First-principles data

crystal; case; functional; remark; result
Ag_4 cluster on monolayer WSe2; energetically best mounded or standing shape; r2SCAN+rVV10; -; "min. d(Ag–Ag), intracluster 2.62 angstrom; d_min to surface Se 2.63 angstrom; net Bader charge of the cluster 0.22 e; net spin magnetisation of the cluster by Hirshfeld partitioning 0.0 Bohr magnetons; adhesion energy of the cluster to the support, without cluster relaxation energy (positive = attractive) 1.72 eV"
adsorbed Ag 2-mer on O-modified Ru(0001) (2×2 adlayer, θ = 1/4, hcp threefold sites); lowest-energy flat-lying configuration; r2SCAN+rVV10; the slab's magnetism may be an artefact; "min. d(Ag–Ag), intracluster 2.72 angstrom; d_min to surface Ru 2.73 angstrom; net Bader charge of the cluster 0.25 e; net spin magnetisation of the cluster by Hirshfeld partitioning 0.0 Bohr magnetons; adhesion energy of the cluster to the support, without cluster relaxation energy (positive = attractive) 3.66 eV"